First-principles data

formula; space group; functional; result
ScZr3C4; P2/c; DFT (r2SCAN); resistivity times mean free path along worst axis 14.3 ×10⁻¹⁶ Ω m²
Hf8RhCu3; P4/mmm; DFT (r2SCAN); resistivity times mean free path along worst axis 71.2 ×10⁻¹⁶ Ω m²
CaAu2Ga3; C2/m; DFT (r2SCAN); resistivity times mean free path along worst axis 25.7 ×10⁻¹⁶ Ω m²
Hf2CrB6; P6/mmm; DFT (r2SCAN); "resistivity times mean free path along worst axis 28.2 ×10⁻¹⁶ Ω m²; spin polarisation of current -1 %"
Sr2AuBi2; C2/m; r²SCAN+rVV10; resistivity times mean free path along worst axis 207 ×10⁻¹⁶ Ω m²
La2Pd4Al3Si; P-4m2; DFT (r2SCAN); resistivity times mean free path along worst axis 30.5 ×10⁻¹⁶ Ω m²
Ca2Pt4CuAl3; P-4m2; DFT (r2SCAN); resistivity times mean free path along worst axis 20.9 ×10⁻¹⁶ Ω m²
Sr3Au2Zn; Pnma; DFT (r2SCAN); resistivity times mean free path along worst axis 48.6 ×10⁻¹⁶ Ω m²
HfTi2Ni3PdAs4; Pm; DFT (r2SCAN); resistivity times mean free path along worst axis 232 ×10⁻¹⁶ Ω m²
ScPdCu; Cmcm; DFT (r2SCAN); resistivity times mean free path along worst axis 13.5 ×10⁻¹⁶ Ω m²
MgRh6Al5; Immm; DFT (r2SCAN); resistivity times mean free path along worst axis 27.1 ×10⁻¹⁶ Ω m²
MgSc3S4; I4/mmm; DFT (r2SCAN); resistivity times mean free path along worst axis 45.3 ×10⁻¹⁶ Ω m²
HfRuPdGa; I-4m2; DFT (r2SCAN); resistivity times mean free path along worst axis 106 ×10⁻¹⁶ Ω m²
α-BaAl2Ge2; -; DFT (r2SCAN); resistivity times mean free path along worst axis 689 ×10⁻¹⁶ Ω m²
PtAlSe4; P2/m; r²SCAN+rVV10; resistivity times mean free path along worst axis 290 ×10⁻¹⁶ Ω m²
La3Ir2Ge7; Cmmm; DFT (r2SCAN); resistivity times mean free path along worst axis 40.7 ×10⁻¹⁶ Ω m²